Calculated properties

## Pt2Ag2MgPb [Imm2]
MACE-MPA-0 (machine-learned potential) results
energy of mixing from PtAgPb and PtAgMg in the Imma structure: 6.529 meV/atom